| crystal | symmetry | theory | energy above the convex hull [meV per atom] | cohesive energy (E_coh) [eV atom⁻¹] | volumetric mass density [g cm⁻³] |
|---|---|---|---|---|---|
| In2PdNa2O6 | No. 12 | DFT (r2SCAN) | 31 | 4.06 | 5.53 |